DFT results

Task: estimate the HSE06 on r2SCAN geometries result for the metal with the most spin at an O vacancy holding one H (charge 0; with one electron trapped on metals) in amorphous In-Ga-O with In:Ga = 1:5 (remark: not checked against measurements; a learned potential made the glass; this method's Ga and In couplings were 30 to 70% too small in two measured radicals; the isotropic part lacks core polarization; such forms are almost never the stable ones; some sites may ionize in a larger cell; some sites aren't minima in HSE06; some sites have a separate and much higher structure than the next lower charge's).
Answer: mean ¹¹⁵In Fermi-contact coupling over 8 sites that are In 4544 MHz, ¹¹⁵In isotropic hyperfine constant A_iso (lowest of the 8 sites at which that atom is In) 2849 MHz, maximum isotropic ¹¹⁵In hyperfine coupling constant among 8 sites where that atom is In 6785 MHz and 1σ of the ¹¹⁵In Fermi-contact hyperfine coupling across 8 sites where that is In 1421 MHz

Q: What does r2SCAN give for an In atom (neighbours O at 2.05, 2.11, 2.15, 2.17, 2.31 and 2.59 Å; nearest metal Zn at 3.06 Å; 5.27 Å from the defect) at an O vacancy holding one H (charge 0; as H on metal; the missing O was bonded to 1 In, 1 Ga and 1 Zn; nearest metals Ga at 1.9 Å, Zn at 1.9 Å, In at 2.5 Å, Ga at 2.6 Å and In at 2.9 Å) in amorphous-phase InGaZnO4 (remark: not checked against measurements; a learned potential made the glass; it may ionize in a larger cell; this method's Ga and In couplings were 30 to 70% too small in two measured radicals; the isotropic part lacks core polarization; this form is never the stable one in HSE06)?
A: The isotropic hyperfine interaction with the indium-115 nucleus is 135 MHz, the A_min(¹¹⁵In) (hyperfine principal value of smallest magnitude) is 132 MHz, the ¹¹⁵In A-tensor principal value (middle by absolute value) is 132 MHz and the ¹¹⁵In hyperfine interaction along the principal axis of strongest coupling is 140 MHz.

Task: estimate the r2SCAN result for an In atom (neighbours O at 2.03, 2.13, 2.15, 2.20 and 2.21 Å; nearest metal Ga at 2.96 Å; 4.95 Å from the defect) at an O vacancy holding one H (charge 0; as H on metal; the missing O was bonded to 1 In, 1 Ga and 1 Zn; nearest metals Ga at 2.1 Å, Zn at 2.2 Å, In at 2.5 Å, Zn at 3.0 Å and Zn at 3.5 Å) in amorphous In-Ga-Zn oxide (In:Ga:Zn = 4:2:3) (remark: not checked against measurements; a learned potential made the glass; it may ionize in a larger cell; this method's Ga and In couplings were 30 to 70% too small in two measured radicals; the isotropic part lacks core polarization; this form is never the stable one in HSE06).
Answer: isotropic hyperfine interaction with the indium-115 nucleus 195 MHz, A_min(¹¹⁵In) (hyperfine principal value of smallest magnitude) 185 MHz, ¹¹⁵In A-tensor principal value (middle by absolute value) 186 MHz and ¹¹⁵In hyperfine interaction along the principal axis of strongest coupling 214 MHz